DFT results

Q: What does r²SCAN+rVV10 give for tetragonal Sr$_{2}$ScO$_{3}$Cl(001) (P4/nmm)?
A: The valence band maximum below the vacuum level is 6.2 eV.

Q: What does r2SCAN give for rhombohedral Ca$_{3}$As$_{2}$(01$\bar{1}$2) (R$\bar{3}$c)?
A: The valence band maximum below the vacuum level is 4.1 eV.

Task: estimate the r²SCAN+rVV10 result for the (100) surface of LiSrCuGeSe4 (I-4).
Answer: valence band maximum below the vacuum level 5.3 eV

Q: What does r2SCAN give for the (0001) surface of ZnWN2 (P63/mmc)?
A: The valence band maximum below the vacuum level is 4.4 eV.

Task: estimate the r2SCAN result for monoclinic Hg$_{3}$Cd$_{4}$Te$_{6}$I$_{2}$(010) (Cm).
Answer: valence band maximum below the vacuum level 5.5 eV

Q: What does r2SCAN give for the (10-1) surface of SrMnRuO5 (C2)?
A: The valence band maximum below the vacuum level is 4.8 eV.

Task: estimate the r2SCAN result for hexagonal Y$_{3}$BO$_{3}$N$_{2}$(11$\bar{2}$0) (P$\bar{6}$m2).
Answer: valence band maximum below the vacuum level 3.6 eV

Task: estimate the r2SCAN result for tetragonal Be$_{3}$Zr$_{2}$O$_{7}$(101) (P$\bar{4}$2$_{1}$m).
Answer: valence band maximum below the vacuum level 6.5 eV

Q: What does r2SCAN give for orthorhombic La$_{2}$HfO$_{5}$(210) (Pnma)?
A: The valence band maximum below the vacuum level is 6.0 eV.

Task: estimate the r2SCAN result for orthorhombic Y$_{2}$BC$_{2}$H(110) (Pnma).
Answer: valence band maximum below the vacuum level 3.4 eV

Task: estimate the r2SCAN result for the (100) surface of perovskite YGaO3 (Pnma).
Answer: valence band maximum below the vacuum level 6.5 eV

Task: estimate the r²SCAN+rVV10 result for monoclinic Cr$_{2}$Se$_{2}$S(001) (C2/c).
Answer: valence band maximum below the vacuum level 6.3 eV

Q: What does r2SCAN give for rhombohedral CaMgZr$_{2}$N$_{4}$(01$\bar{1}$8) (R$\bar{3}$m)?
A: The valence band maximum below the vacuum level is 3.8 eV.

Task: estimate the r2SCAN result for 2H-BaMnO$_{3}$(10$\bar{1}$0) (P6$_{3}$/mmc).
Answer: valence band maximum below the vacuum level 4.2 eV

Q: What does r²SCAN+rVV10 give for rhombohedral ScSiTe$_{3}$(0001) (R$\bar{3}$)?
A: The valence band maximum below the vacuum level is 5.7 eV.

Q: What does r2SCAN give for trigonal SrMg$_{2}$Sb$_{2}$(01$\bar{1}$1) (P$\bar{3}$m1)?
A: The valence band maximum below the vacuum level is 4.0 eV.

Task: estimate the r²SCAN+rVV10 result for the (010) surface of As2TeS2 (Cmc21).
Answer: valence band maximum below the vacuum level 5.2 eV

Task: estimate the r²SCAN+rVV10 result for rhombohedral Sc$_{3}$RhO$_{6}$(21$\bar{3}$4) (R$\bar{3}$).
Answer: valence band maximum below the vacuum level 4.5 eV

Task: estimate the r²SCAN+rVV10 result for the (100) surface of Tl2Sb2SeS3 (P-1).
Answer: valence band maximum below the vacuum level 5.2 eV

Task: estimate the r²SCAN+rVV10 result for tetragonal ThOTe(001) (P4/nmm).
Answer: valence band maximum below the vacuum level 5.7 eV

Task: estimate the r²SCAN+rVV10 result for the (102) surface of MgZnS2 (I-42d).
Answer: valence band maximum below the vacuum level 6.5 eV

Task: estimate the r2SCAN result for the (210) surface of BaSO4 (Pnma).
Answer: valence band maximum below the vacuum level 7.1 eV

Q: What does r2SCAN give for tetragonal ZrO$_{2}$(101) (P4$_{2}$/nmc)?
A: The valence band maximum below the vacuum level is 7.3 eV.

Q: What does r²SCAN+rVV10 give for orthorhombic BeBrCl(010) (Cmc2$_{1}$)?
A: The valence band maximum below the vacuum level is 7.7 eV.

Task: estimate the r2SCAN result for orthorhombic ordered Cd$_{0.5}$Zn$_{0.5}$S(120) (Pna2$_{1}$).
Answer: valence band maximum below the vacuum level 6.2 eV

Task: estimate the r²SCAN+rVV10 result for trigonal Cd$_{2}$PbAs$_{2}$(01$\bar{1}$1) (P$\bar{3}$m1).
Answer: valence band maximum below the vacuum level 4.2 eV

Q: What does r²SCAN+rVV10 give for the (100) surface of K3BiTe3 (P213)?
A: The valence band maximum below the vacuum level is 4.4 eV.

Q: What does r²SCAN+U give for the (2-1-12) surface of SrNiIrO6 (P312)?
A: The valence band maximum below the vacuum level is 6.1 eV.

Task: estimate the r²SCAN+U result for orthorhombic LiNiOF(120) (Pmc2$_{1}$).
Answer: valence band maximum below the vacuum level 4.6 eV

Q: What does r2SCAN give for orthorhombic MgB$_{2}$C$_{2}$(100) (Pnnm)?
A: The valence band maximum below the vacuum level is 2.5 eV.

Q: What does r²SCAN+rVV10 give for trigonal MnS$_{2}$(0001) (P$\bar{3}$m1)?
A: The valence band maximum below the vacuum level is 6.0 eV.

Task: estimate the r2SCAN result for the (010) surface of BeCN2 (Pnma).
Answer: valence band maximum below the vacuum level 5.7 eV